Computed values

[DFT (r2SCAN)] LaN in F-43m, no. 216: lattice constant a = 5.605 Å, D_calc = 5.769 g/cm³, mean NN distance = 2.427 Å [experiment: LaN (cubic, Fm-3m): density = 6.73 g/cm³ (298 K)]
[DFT (PBEsol)] Sr2NiCu in R3m, no. 160, in the unit cell of Sr2AuCu: intrinsic resistivity at 300 K = 17 uOhm cm
[DFT-LDA] Zr3NiIn2 in P-3m1: ΔE_f = -0.2 eV atom⁻¹
[DFT-LDA] YNiAs in P6_3/mmc, no. 194: D(E) averaged from about 0.2 eV below to about 0.2 eV above E_F = 0.426 states/eV per atom